First-principles data

Q: What does r2SCAN+D3(BJ) give for a two-dimensional crystal of HfSSe in C2/c (layer count 2)?
A: The electron affinity is 5.0 eV.

Task: estimate the HSE06 result for the (010) facet of YMoN3 in P21/m (7.3 Å slab).
Answer: ionization potential 4.9 eV

Q: What does PBEsol+DMFT give for Zr6VSb2 in P-62m?
A: The largest lasting moment of a d shell in the paramagnet is 0.213 μB, the largest instantaneous moment of a d shell is 1.908 μB and the mass enhancement of the quasiparticles is 1.054.

Q: What does r²SCAN give for a B_i^0 center in TiTaCN in R3m (calculated in a cell of 28 atoms)?
A: The density of states within about 0.4 eV of the Fermi level is 0.314 states/eV per atom.

Task: estimate the r²SCAN result for the (001) facet of CrAl12 in Im-3 (11.2 Å slab).
Answer: work function 4.1 eV

Task: estimate the PBEsol result for a C_N center (site 5 of 8) in YSc4In3N8 in Pm (1-in-16 replacement).
Answer: substitution energy 3.5 eV

Task: estimate the PBEsol+DMFT result for HfFe4Ni in F-43m.
Answer: largest lasting moment of a d shell in the paramagnet 1.346 μB, largest instantaneous moment of a d shell 2.156 μB and mass enhancement of the quasiparticles 3.064

Q: What does HSE06 give for the (110) facet of TiTaMoAl in P4mm (6.9 Å slab)?
A: The calculated band gap is 0.0 eV.

Q: What does HSE06 give for the (110) facet of MoRuAl in I4mm (10.4 Å slab)?
A: The calculated band gap is 0.0 eV.

Task: estimate the r²SCAN result for ZrSnO4 in C2/c.
Answer: calculated smallest direct gap 4.172 eV

Task: estimate the r2SCAN+D3(BJ) result for Y2OBr2 in C2/m.
Answer: lattice constant a 19.84 Å, lattice constant b 3.888 Å, lattice constant c 6.634 Å, density 4.618 g/cm³, mean distance to the nearest neighbour 2.486 Å and β of the conventional cell 96.28 °

Task: estimate the r²SCAN result for Cu2Al3 in P-3m1.
Answer: lattice constant a 4.100 Å, lattice constant c 4.992 Å, density 4.753 g/cm³, mean distance to the nearest neighbour 2.457 Å and shortest distance between two atoms 2.447 Å
As measured, it has a = 4.106, c = 5.094 Å (τ3).

Task: estimate the MACE-MPA-0 (machine-learned potential) result for MgSc3Pd2 in P4/mmm.
Answer: volume 20 Å³ per atom

Task: estimate the HSE06 result for a v_La^0 center (site 1 of 2) in La2Cd2PSbO2 in P4mm (calculated in a cell of 32 atoms).
Answer: calculated widest gap near the Fermi level 1.603 eV and calculated gap between filled and empty levels 0.000 eV

Task: estimate the r²SCAN result for the (010) surface of La2ZnRhO6 in P21/c (8.5 Å film).
Answer: largest spin moment on one atom 0.526 μB

Task: estimate the HSE06 result for a La_Ti^0 center in La2ZrTiO7 in Imma (calculated in a cell of 44 atoms).
Answer: calculated widest gap near the Fermi level 3.829 eV, calculated gap between filled and empty levels 0.657 eV, net spin moment of the cell 1 μB and largest spin moment on one atom 0.366 μB

Q: What does r2SCAN+D3(BJ) give for Hf2ZrTi2S10 in C2/m?
A: The mean spacing of the layers is 5.783 Å.

Q: What does HSE06 give for a v_I^0 center (4-fold site) in monoclinic Cs2CdI4 in P21/m (calculated in a cell of 28 atoms)?
A: The calculated widest gap near the Fermi level is 1.765 eV, the calculated gap between filled and empty levels is 1.298 eV, the net spin moment of the cell is 1 μB and the largest spin moment on one atom is 0.233 μB.

Task: estimate the MS2 result for SnGeSi2O8 in Pm.
Answer: calculated band gap 2.8 eV

Task: estimate the r²SCAN result for the (100) facet of Z-phase TaCrN (12.0 Å slab).
Answer: calculated band gap 0.0 eV

Task: estimate the HSE06 result for the (100) facet of W7Mo5 in C2/m (6.7 Å slab) (remark: doubtful: it includes the strain energy of another functional's geometry).
Answer: surface energy 3.6 J/m²

Q: What does PBEsol+DMFT give for Cl substituting for O (3-fold site) in Ni5O8 in R-3m (1 in 16)?
A: The largest lasting moment of a d shell in the paramagnet is 1.842 μB and the largest instantaneous moment of a d shell is 1.893 μB.

Task: estimate the rVV10 result for a neutral Te interstitial in Ga8Te3Se5 in Pm (32-atom cell, from the pure elements).
Answer: defect formation energy 2.0 eV

Task: estimate the HSE06 result for Y2FeAl4Ga2 in I4/mmm (remark: doubtful).
Answer: volume 19 Å³ per atom

Q: What does optB88-vdW give for a (010) film of Y2ScRh3 (about 14 Å thick ({110} on the underlying cubic axes), with Pt for the outermost Rh) (remark: doubtful)?
A: The density of states within about 0.2 eV of the Fermi level is 0.458 states/eV per atom.

Q: What does r²SCAN give for LuTaN2O in Fmmm?
A: The volume is 12 Å³ per atom.

Q: What does vdW-DF-C09 give for TiV3 in P4/nmm?
A: The density of states within about 0.2 eV of the Fermi level is 1.741 states/eV per atom.

Q: What does HSEsol give for a two-dimensional crystal of MgI2 in P3m1 (1L)?
A: The ionization potential is 7.1 eV.

Q: What does HISS give for As substituting for S in Y2S2Se in Immm (1 in 14) (remark: doubtful)?
A: The calculated widest gap near the Fermi level is 1.374 eV.

Q: What does r²SCAN give for Ag substituting for Cu in CuO in I4/m (1 in 16)?
A: The lattice constant c is 3.861 Å, the mean distance from the doped site to its 4 nearest neighbours is 2.355 Å and the change in volume per atom is 1.049 %.

Task: estimate the r2SCAN+D3(BJ) result for a sheet of MoSeTe in Pnnm (3 layers).
Answer: cleavage energy 0.5 J/m²

Task: estimate the PBEsol result for TaNb11 in Immm.
Answer: bulk modulus 184 GPa